Task: estimate the vdW-DF-cx result for BaNaMg2In2 [P-3m1].
Answer: D(E) averaged from about 0.2 eV below to about 0.2 eV above EF 0.710 states/eV per atom

Q: What does DFT-r2SCAN give for orthorhombic perovskite strontium plumbate (remark: doubtful)?
A: The static relative permittivity is 21.3.

Q: What does DFT-PBEsol give for orthorhombic Fe₂InPb [Imm2]?
A: The V/N is 18.0 A^3/atom.

Task: estimate the DFT-PBEsol result for orthorhombic CaMg₂Se₃ [Immm].
Answer: bulk modulus K 60 GPa

Task: estimate the DFT-r2SCAN result for rhombohedral Hg₄ZnS₅ [R3m] (remark: doubtful).
Answer: c-axis component of the lattice thermal conductivity tensor at room temperature 0.562 W/(m K)

Q: What does Tersoff (force field) give for GeSi3 [P2/m] (-0.5% biaxial strain in the (010) plane)?
A: The lowest q = 0 optical phonon frequency ν_opt (minus sign if imaginary) is 133.0 cm⁻¹.

Task: estimate the HISS result for cubic CrPb₄ [Im3̄m] (remark: not the ground state).
Answer: D(E) averaged from about 0.2 eV below to about 0.2 eV above EF 0.468 states/eV per atom, degree of spin polarisation around EF 23.78 % and maximum local spin moment 4.112 Bohr magnetons

Q: What does vdW-DF3-opt2 give for LaAg2Al2 [I4/mmm]?
A: The V/N is 21.3 A^3/atom.